## C on O's site in a stack of amorphous HfO2 between TiN(001) electrodes with 5.2 more O per nm², in the electrode's outer plane at interface 1, at a site bonded to 1 Hf + 1 Ti, 8.6×10¹³ per cm²
LAK results
remark: one site in one model; the defect moves or rebonds away from this site; includes a wider rearrangement of the stack; not checked against measurements
formation energy at the electrode's Fermi level (against graphite and O2 molecules): 6.12 eV